Computed values

We ran r2SCAN+rVV10 on bis(ethylbenzene)molybdenum adsorbed on bare amorphous HfO2 (1.19 nm² cell) (remark: crowded by its periodic images; one patch of a glass that a learned potential made) and found that its shortest C–Hf distance between the molecule and the surface (C in the molecule, Hf in the surface) is 2.62 Å and its net Bader charge of the adsorbed molecule is 0.09 e.